Computed values

Task: estimate the HSE06 result for CsRbHfBr₆ (cesium rubidium hafnium bromide) (#82) (remark: doubtful: it includes the strain energy of another functional's geometry).
Answer: energy of mixing from Rb2HfBr6 and Cs2HfBr6 in the I4/m structure 1.854 meV/atom